{"formula": "ordered Ti0.25Zr0.75SSe", "sg": "P3m1", "case": "-0.5% strain applied along the [1-100] axis", "xc": "HSE06+D3", "a-axis lattice constant [Å]": 7.289, "cell parameter along the c axis [Å]": 6.117, "volumetric mass density [g/cm3]": 4.504, "mean NN distance [Å]": 2.525, "shortest S nearest-neighbour distance [Å]": 2.448, "first-shell S bond distance (max.) [Å]": 2.540}